## a-HfO₂ (6.7 OH/nm²), reaction O-H* + HfCp(NMe2)3 → O-Hf(C5H5)(NMe2)2* + HNMe2 (HfCp(NMe2)3 = (cyclopentadienyl)tris(dimethylamido)hafnium) at a full inhibitor layer of acetic acid (bound by AcOH + OH* → C2H3O2* + H2O; 6.7 per nm²), less one molecule per cell,, 1.19 nm² slab cell, gas phase at 10 Pa
transition-state theory on optB88-vdW//r2SCAN+rVV10 results
remark: not checked against measurements; a surface atom is drawn up, over an unknown barrier; from a constrained structure, not a true saddle; one patch of a glass that a learned potential made; other bonds change too; the inhibitors move aside, over an unknown barrier; the separated products may be too high; the top may be a constrained point on the way into the layer; with estimated vibrations
log₁₀ of the net reaction rate per surface site (s⁻¹) at 150 °C, side reactions ignored: -19.9
log₁₀ of the net reaction rate per surface site (s⁻¹) at 250 °C, side reactions ignored: -17.4
log₁₀ of the net reaction rate per surface site (s⁻¹) at 350 °C, side reactions ignored: -15.8